## diarsenic triselenide in C2/m, hydrogen interstitial
HSE06 results
remark: a lower state may be missing; this method missed its lab check
(-1/+1) charge transition level above the VBM: 0.74 eV
(-1/+1) charge transition level below the CBM: 0.29 eV

## gallium mononitride, pair made of the hydrogen interstitial and an arsenic-on-nitrogen substitution, overall spin moment 1 μB when the defect charge is 0, 0 μB when it is -1, metastable arrangement when it is 0
HSE06 results
remark: one charge is never the lowest (negative U)
(-1/0) charge transition level above the VBM: 1.71 eV
(-1/0) charge transition level below the CBM: 1.51 eV

## wurtzite ZnO in P63mc, interstitial Mo
r²SCAN with HSE06 band edges results
remark: a lower state may be missing; less sure for a partly filled d or f shell; an unsure finite-size correction; the host's gap may be too narrow
(+2/+3) charge transition level above the VBM: 2.37 eV
(+2/+3) charge transition level below the CBM: 0.17 eV

## monoclinic hafnium(IV) oxide, pair made of the hydrogen interstitial and a carbon-on-oxygen substitution, most stable configuration of each charge state
DD-r²SCAN results
remark: not checked against measurements
(+1/+3) charge transition level above the VBM: 2.93 eV
∂(ε(+3/+1) − E_VBM)/∂P: -5 meV/GPa
d[EC − ε(+3/+1)]/dP: 13 meV/GPa

## 3R-moly disulfide in R3m, boron-on-molybdenum substitution
HSE06 results
remark: not checked against measurements
(-1/0) charge transition level above the VBM: 0.23 eV
(-1/0) charge transition level below the CBM: 1.11 eV
(-2/-1) charge transition level above the VBM: 0.86 eV
(-2/-1) charge transition level below the CBM: 0.47 eV

## ζ-diniobium pentoxide, lithium interstitial
DD-RSH-CAM results
remark: a lower state may be missing; this method missed its lab check
(0/+1) charge transition level above the VBM: 4.49 eV
(0/+1) charge transition level below the CBM: 0.47 eV

## In_Sn in free-standing monolayer 1T-SnS2
dielectric-dependent range-separated hybrid r²SCAN results
remark: one charge is never the lowest in HSE06 (negative U); such values missed their lab check
(0/+1) charge transition level above the VBM: 1.63 eV
(0/+1) charge transition level below the CBM: 1.96 eV
CTL (+1/0) w.r.t. vacuum: -6.40 eV
(-1/0) charge transition level above the VBM: 1.13 eV
(-1/0) charge transition level below the CBM: 2.46 eV
CTL (0/-1) w.r.t. vacuum: -6.90 eV

## lead zirconate titanate 50/50 in R3m, zinc-on-lead substitution, Wyckoff 3a site, 9-fold coordinated by O, mean neighbour distance 2.77 Å
DD-RSH-CAM results
remark: the carriers may be the host's own; a charge may not be stable
(-2/0) charge transition level above the VBM: 3.68 eV
(-2/0) charge transition level below the CBM: 0.71 eV

## bixbyite In2O3 in Ia-3, Ta on In's site, on the 24d site with 6 O neighbours at a mean 2.19 Å
DD-RSH-CAM + a hydrogenic model with r²SCAN's band mass results
remark: spin-orbit coupling matters here, and is left out; less sure for a partly filled d or f shell; the host's gap may be too wide
(+1/+2) charge transition level above the VBM: 3.58 eV
(+1/+2) charge transition level below the CBM: 0.10 eV
(0/+1) charge transition level above the VBM: 3.65 eV
(0/+1) charge transition level below the CBM: 0.03 eV

## HfZrO4 in P21, Cu on Hf's site, an ordered alloy
DD-RSH-CAM results
remark: less sure for a partly filled d or f shell; the carriers may be the host's own; a charge may not be stable; this method missed its lab check
(+1/+3) charge transition level above the VBM: 1.15 eV
(+1/+3) charge transition level below the CBM: 5.59 eV

## free-standing GaTe monolayer with an Te adatom
HSE06 results
remark: such values missed their lab check
(-1/0) charge transition level above the VBM: 2.33 eV
(-1/0) charge transition level below the CBM: -0.16 eV
CTL (0/-1) w.r.t. vacuum: -3.40 eV
(-2/-1) charge transition level above the VBM: 2.66 eV
(-2/-1) charge transition level below the CBM: -0.49 eV
CTL (-1/-2) w.r.t. vacuum: -3.07 eV

## diamond (carbon), nitrogen interstitial
HSE06 results
remark: a lower state may be missing; the host's gap may be too narrow; this method missed its lab check
(0/+1) charge transition level above the VBM: 0.71 eV
(0/+1) charge transition level below the CBM: 4.59 eV
(-1/0) charge transition level above the VBM: 3.95 eV
(-1/0) charge transition level below the CBM: 1.35 eV

## beta-carborundum, gadolinium-on-carbon substitution
G0W0 from r²SCAN + r²SCAN relaxation energies results
remark: a lower state may be missing; a charge may not be stable; a doubtful quasiparticle; not converged with the cell's size; not checked against measurements; 4f levels left out
(+1/+2) charge transition level above the VBM: 1.82 eV

## α-quartz silicon(IV) oxide, antimony-on-silicon substitution, most stable configuration of each charge state
HSE06 results
remark: not checked against measurements
(0/+1) charge transition level above the VBM: 3.56 eV
∂(ε(+1/0) − E_VBM)/∂P: 93 meV/GPa
d[EC − ε(+1/0)]/dP: 12 meV/GPa

## β-trisilicon tetranitride in P63/m, zirconium-on-silicon substitution
DD-RSH-CAM results
remark: less sure for a partly filled d or f shell; the carriers may be the host's own; a charge may not be stable
(-4/-2) charge transition level above the VBM: 6.21 eV
(-4/-2) charge transition level below the CBM: 0.67 eV

## h-BN in P63/mmc, Br on N's site
DD-RSH-CAM results
(+1/+2) charge transition level above the VBM: 2.82 eV
(+1/+2) charge transition level below the CBM: 3.91 eV
(0/+1) charge transition level above the VBM: 3.23 eV
(0/+1) charge transition level below the CBM: 3.50 eV
(-2/0) charge transition level above the VBM: 5.67 eV
(-2/0) charge transition level below the CBM: 1.06 eV

## O_i in a melt-quenched a-InGaZnO4 model, dT/dt = -270 K/ps during the quench, at a site where it rests at charge 0 as a peroxide ion, with O bonded to Zn at 2.02 Å, Ga at 2.06 Å, and O bonded to Ga at 1.98 Å, Zn at 2.03 Å
HSE06 results
remark: a learned potential made the glass; not checked against measurements, and a related check on crystals missed; one site in one model; includes a lasting rearrangement of the glass
(-2/0) charge transition level above the VBM: 1.42 eV

## one Mg interstitial in porous carbon-doped oxide (SiCOH) with a methyl-to-Si ratio of 2/3, averaged over the lowest-energy site in each cell
DD-PBE0 on r²SCAN geometries results
remark: not checked against measurements; the glass is a bond-switching model
(0/+2) charge transition level above the VBM: 6.11 eV

## m-zirconium(IV) oxide, titanium interstitial
DD-RSH-CAM results
remark: a lower state may be missing; less sure for a partly filled d or f shell; this method missed its lab check
(+3/+4) charge transition level above the VBM: 3.15 eV
(+3/+4) charge transition level below the CBM: 3.14 eV
(+2/+3) charge transition level above the VBM: 4.01 eV
(+2/+3) charge transition level below the CBM: 2.27 eV
(+1/+2) charge transition level above the VBM: 4.85 eV
(+1/+2) charge transition level below the CBM: 1.44 eV

## dysprosium sesquioxide in Ia-3, tungsten interstitial
G0W0 from r²SCAN + r²SCAN relaxation energies results
remark: a lower state may be missing; spin-orbit coupling matters here, and is left out; less sure for a partly filled d or f shell; the host's gap may be too narrow; not converged with the cell's size; not checked against measurements
(0/+1) charge transition level above the VBM: 4.39 eV

## 2H-tungsten(IV) selenide, potassium-on-tungsten substitution
r²SCAN+rVV10 with HSE06 band edges results
(-2/-1) charge transition level above the VBM: 0.89 eV
(-2/-1) charge transition level below the CBM: 0.62 eV

## interstitial Y in organosilicate glass (SiCOH) with a CH3/Si ratio of 2/3, averaged over the lowest-energy site in each cell
r²SCAN+rVV10 on r²SCAN geometries results
remark: not checked against measurements; the glass is a bond-switching model
(+1/+2) charge transition level above the VBM: 1.64 eV
(0/+1) charge transition level above the VBM: 4.79 eV

## rutile magnesium difluoride in P42/mnm, nitrogen-on-fluorine substitution
G0W0 from r²SCAN + r²SCAN relaxation energies results
remark: a charge may not be stable; the host's gap may be too narrow; not converged with the cell's size; not checked against measurements
(+1/+2) charge transition level above the VBM: 4.24 eV

## gallium monoarsenide, ruthenium-on-gallium substitution, M_tot = 1 μ_B at q = 0, M_tot = 2 μ_B at q = -1
DD-r²SCAN results
remark: the spin is unsure
(-1/0) charge transition level above the VBM: 1.09 eV
(-1/0) charge transition level below the CBM: 0.26 eV

## zinc-blende SiGe, silver-on-silicon substitution, alloy with ordered site occupancies, energetically preferred defect structure taken separately for each charge
DD-r²SCAN results
remark: the spin is unsure; not checked against measurements
(-1/0) charge transition level above the VBM: 0.50 eV
∂(ε(0/-1) − E_VBM)/∂P: -1 meV/GPa
d[EC − ε(0/-1)]/dP: -16 meV/GPa

## beta-Ga2O3 in C2/m, interstitial Na
DD-RSH-CAM + a hydrogenic model with r²SCAN's band mass results
remark: a lower state may be missing; the host's gap may be too wide; this method missed its lab check
(0/+1) charge transition level above the VBM: 5.71 eV
(0/+1) charge transition level below the CBM: 0.03 eV

## an adatom of Au on the Se face on free-standing monolayer WSSe (Janus 2H)
rev-vdW-DF2 results
remark: its spin or shape changed in this method; such values missed their lab check
(0/+1) charge transition level above the VBM: -0.12 eV
(0/+1) charge transition level below the CBM: 1.86 eV
CTL (+1/0) w.r.t. vacuum: -5.76 eV
(-1/0) charge transition level above the VBM: 1.16 eV
(-1/0) charge transition level below the CBM: 0.58 eV
CTL (0/-1) w.r.t. vacuum: -4.48 eV

## isolated silver adatom on an unsupported 2H-MoSe2 monolayer
HSE06 results
remark: such values missed their lab check
(0/+1) charge transition level above the VBM: 0.95 eV
(0/+1) charge transition level below the CBM: 1.02 eV
CTL (+1/0) w.r.t. vacuum: -4.77 eV

## tetragonal perovskite barium metatitanate, molybdenum-on-barium substitution
DD-RSH-CAM results
remark: the perfect host is probably unstable at 0 K; less sure for a partly filled d or f shell
(+3/+4) charge transition level above the VBM: 2.12 eV
(+3/+4) charge transition level below the CBM: 2.24 eV
(+2/+3) charge transition level above the VBM: 2.59 eV
(+2/+3) charge transition level below the CBM: 1.76 eV

## elemental silicon, yttrium on a lattice site, M_tot = 0 μ_B at q = +1, M_tot = 1 μ_B at q = 0
DD-r²SCAN results
(0/+1) charge transition level above the VBM: 0.25 eV
(0/+1) charge transition level below the CBM: 0.90 eV

## aluminium nitride, carbon-on-nitrogen substitution, overall spin moment 0 μB when the defect charge is +5, 1 μB when it is +4, metastable arrangement when it is +4
HISS results
remark: it has rearranged away from the named sites; an unsure charge correction; this method missed its lab check
(+4/+5) charge transition level above the VBM: 0.88 eV
(+4/+5) charge transition level below the CBM: 5.74 eV

## CuAu-ordered GaAlAs2 in P-4m2, Au on Al's site, an ordered alloy
G0W0 from r²SCAN + r²SCAN relaxation energies results
remark: spin-orbit coupling matters here, and is left out; less sure for a partly filled d or f shell; not converged with the cell's size; not checked against measurements
(-2/-1) charge transition level above the VBM: 1.10 eV